First-principles data

Formula & Space group & Functional & Hole mass (harmonic mean over directions) [m_e] \\
\hline
Li2CaOS & P4/mmm & r2SCAN & 0.765 \\